First-principles data

Compound, Symmetry, System, Theory, Remark, "(0/-1) charge transition level above the VBM at +1% strain under uniaxial stress along [100], most favorable defect orientation [eV]"
rhombohedral LaAlO3, R-3c, "vacancy of La next to a vacancy of O, in its lowest form at each charge", DFT-HSE06, "rough, as the host's stress is far from linear; the supercell may bias an open shell's anisotropy; it may have changed its form; a charge isn't stable at this strain; not checked against measurements", 0.482